- (11-20) trigonal ordered Ga0.5Al0.5P surface [#156], 5.8 Å thick film: DFT (PBEsol) (remark: doubtful: it includes the strain energy of another functional's geometry) γ_surf 0.93 J/m²
- (11-20) trigonal NbAlN2 surface [#164], 7.2 Å thick film: DFT (r2SCAN) (remark: doubtful: it includes the strain energy of another functional's geometry) γ_surf 2.57 J/m²
- (0 1 0) orthorhombic Hf2CN surface [#59], 4.6 Å thick film: DFT (PBE) γ_surf 1.77 J/m²
- (0 0 1) monoclinic Co2Cu surface [#10], 18.2 Å thick film: MEAM (force field) γ_surf 1.51 J/m²
- (1 1 0) zinc blende hafnium monocarbide surface, 5.3 Å thick film: DFT (r2SCAN) (remark: doubtful: it includes the strain energy of another functional's geometry) γ_surf 2.21 J/m² [measured: HfC (phase not stated): mean surface energy = 2.13 J/m² (1723 K, multiphase equilibrium)]
- (0001) A-type lutetium(III) oxide surface, 11.5 Å thick film: MACE-MPA-0 (machine-learned potential) γ_surf 0.70 J/m²
- IrCu [P4/mmm], (110) surface, 3.8 Å film: DFT (r2SCAN) (remark: doubtful: it includes the strain energy of another functional's geometry) γ_surf 2.39 J/m²
- (1 0 0) monoclinic HfTi2 surface [#12], 4.8 Å thick film: PET-MAD-S 1.6 (machine-learned potential) γ_surf 1.83 J/m²
- (1 0 0) orthorhombic In2GaAs3 surface [#44], 6.3 Å thick film: DFT (PBEsol) γ_surf 0.61 J/m²
- (1 1 0) cubic niobium iron antimonide surface [#216], 8.3 Å thick film: DFT (PBEsol) γ_surf 2.20 J/m²
- (0 1 0) monoclinic La3LuO6 surface [#8], 3.8 Å thick film: DFT (PBE) (remark: doubtful: it includes the strain energy of another functional's geometry) γ_surf 0.76 J/m²
- (1 1 0) orthorhombic TiSnSe4 surface [#74], 10.6 Å thick film: DFT (PBE) γ_surf 0.17 J/m²
- YTiGe [P4/nmm], (100) surface, 4.0 Å film: MACE-MPA-0 (machine-learned potential) γ_surf 1.30 J/m²
- (3 1 1) fcc copper surface, 10.8 Å thick film: DFT-LDA (remark: doubtful: it includes the strain energy of another functional's geometry) γ_surf 2.10 J/m² [measured: Cu (Fm-3m): mean surface energy = 1.75 J/m² (in ultra high vacuum or helium)]
- (11-20) trigonal ordered Sc0.5Ga0.5N surface [#156], 5.1 Å thick film: DFT-LDA (remark: doubtful: it includes the strain energy of another functional's geometry) γ_surf 1.80 J/m²
- (0 1 0) monoclinic SrSnS2 surface [#14], 11.7 Å thick film: PET-OMat-S (machine-learned potential) γ_surf 0.21 J/m²